Computed values

ωB97M-V//ωB97X-D3(BJ) predicts that gaseous Ni(CO)3(NMe3) (name: tricarbonyl(trimethylamine)nickel) has a Ni 3d contribution to the orbital from which the electron is removed in vertical ionisation of 71 %, a C 2p contribution to the orbital from which the electron is removed in vertical ionisation of 10 %, an O 2p contribution to the orbital from which the electron is removed in vertical ionisation of 6 %, a N 2p contribution to the orbital from which the electron is removed in vertical ionisation of 6 % and an RMS radius of the orbital vacated by vertical ionization of 1.4 angstrom.
ωB97M-V//ωB97X-D3(BJ) predicts that gaseous Ni(CO)3(OH2) (name: aquatricarbonylnickel) has a Ni 3d contribution to the orbital from which the electron is removed in vertical ionisation of 79 %, a C 2p contribution to the orbital from which the electron is removed in vertical ionisation of 8 %, an O 2p contribution to the orbital from which the electron is removed in vertical ionisation of 6 % and an RMS radius of the orbital vacated by vertical ionization of 1.1 angstrom.
ωB97M-V//ωB97X-D3(BJ) predicts that gaseous Ni(CO)3(thf) (name: tricarbonyl(tetrahydrofuran)nickel) has a Ni 3d contribution to the orbital from which the electron is removed in vertical ionisation of 78 %, a C 2p contribution to the orbital from which the electron is removed in vertical ionisation of 8 %, an O 2p contribution to the orbital from which the electron is removed in vertical ionisation of 8 % and an RMS radius of the orbital vacated by vertical ionization of 1.2 angstrom.
ωB97M-V//ωB97X-D3(BJ) gives gaseous NiClBr (name: bromochloronickel) a Ni 3d contribution to the orbital from which the electron is removed in vertical ionisation of 71 %, a Br 4p contribution to the orbital from which the electron is removed in vertical ionisation of 20 %, a Ni 4s contribution to the orbital from which the electron is removed in vertical ionisation of 5 % and an RMS radius of the orbital vacated by vertical ionization of 1.3 angstrom.
ωB97M-V//ωB97X-D3(BJ) predicts that gaseous Ni(CO)(CNMe) (name: carbonyl(methyl isocyanide)nickel) has a Ni 3d contribution to the orbital from which the electron is removed in vertical ionisation of 70 %, a Ni 4s contribution to the orbital from which the electron is removed in vertical ionisation of 27 % and an RMS radius of the orbital vacated by vertical ionization of 1.1 angstrom.
ωB97M-V//ωB97X-D3(BJ) gives gaseous Ni(NH2) (name: amidonickel) a Ni 3d contribution to the orbital from which the electron is removed in vertical ionisation of 69 %, a Ni 4s contribution to the orbital from which the electron is removed in vertical ionisation of 29 % and an RMS radius of the orbital vacated by vertical ionization of 1.1 angstrom.